DFT results

compound, symmetry, system, method, remark, result
orthorhombic gold copper germanide (Au₁₄CuGe), Amm2, "point defect V_{Au}× (site 1 of 7), calculated in a cell of 32 atoms", r2SCAN meta-GGA, -, D(E) averaged from about 0.4 eV below to about 0.4 eV above EF 0.321 states/eV per atom
monoclinic Co-Rh-Pt-Al compound CoRh₃Pt₂Al₈, Cm, -, r2SCAN+rVV10, -, D(E) averaged from about 0.4 eV below to about 0.4 eV above EF 0.302 states/eV per atom; Co₂PtAl₄–Rh₂PtAl₄ mixing energy (R3̄m endmembers as reference) 3.595 meV per atom
hexagonal Sc-Ni-Zn compound Sc₂Ni₃Zn, P6₃/mmc, "point defect Ti_{Sc}, 1 of 12 replaced", DFT (PBEsol), -, D(E) averaged from about 0.4 eV below to about 0.4 eV above EF 0.711 states/eV per atom
triclinic hafnium niobium carbide (HfNb₅C₄), P1̄, "point defect Hf_{Nb}× (site 1 of 3), calculated in a cell of 30 atoms", DFT (PBEsol), doubtful: it relaxed to a cell whose proportions differ from the given one's by over 8%, D(E) averaged from about 0.4 eV below to about 0.4 eV above EF 0.446 states/eV per atom